Q: What does HSE06 on r2SCAN geometries give for an O atom (bonded to 1 In and 2 Zn; 3.14 Å from the defect) at an O vacancy (charge +2; the missing O was bonded to 2 In, 1 Ga and 1 Zn; nearest metals In at 2.3 Å, In at 2.3 Å, Zn at 2.5 Å, Ga at 2.9 Å and Ga at 3.2 Å) in InGaZnO4 in the amorphous phase (remark: such values missed their lab check; a learned potential made the glass)?
A: The electric quadrupole coupling constant C_Q of the O-17 nucleus is 5.50 MHz.